Q: What does HSE06 on r²SCAN geometries give for an O atom (bonded to 1 In and 3 Zn; 3.35 Å from the defect) at interstitial H (charge +1; as a hydroxyl; nearest metals Zn at 2.3 Å, Zn at 2.4 Å, Zn at 2.5 Å, In at 2.5 Å and In at 2.7 Å) in amorphous InGaZnO4 (a-InGaZnO4) (remark: such values missed their lab check; a learned potential made the glass)?
A: The quadrupole coupling C_Q of ¹⁷O is -2.69 MHz.

Q: What does LAK on r²SCAN geometries give for an O atom (bonded to 3 In; 3.71 Å from the defect) at an O vacancy holding one H (charge -1; as H on metal; the missing O was bonded to 1 In and 2 Ga; nearest metals Zn at 1.7 Å, In at 1.8 Å, In at 2.3 Å, In at 2.4 Å and Ga at 3.5 Å) in amorphous indium gallium zinc oxide with an atomic ratio of In:Ga:Zn = 4:1:1 (remark: such values missed their lab check; a learned potential made the glass; metals trap two of the electrons, and in HSE06 such forms are almost never as stable as charge +1)?
A: The quadrupole coupling C_Q of ¹⁷O is 4.99 MHz.

Q: What does HSE06 on r²SCAN geometries give for an O atom (bonded to 2 Ga and 2 Zn; 3.18 Å from the defect) at interstitial H (charge -1; as H on metal; nearest metals Ga at 1.7 Å, Ga at 2.0 Å, Ga at 2.5 Å, Zn at 2.9 Å and Ga at 3.1 Å) in amorphous Ga-Zn-O with Ga:Zn = 5:1 (remark: such values missed their lab check; a learned potential made the glass; usually not the lowest form at this charge)?
A: The quadrupole coupling C_Q of ¹⁷O is -4.66 MHz.

Task: estimate the HSE06 on r²SCAN geometries result for an O atom (bonded to 4 In at 2.05 to 2.20 Å) in amorphous In2O3 (a-In2O3) (quenched, defect-free, sample ID 1) (remark: such values missed their lab check; a learned potential made the glass).
Answer: quadrupole coupling C_Q of ¹⁷O 3.15 MHz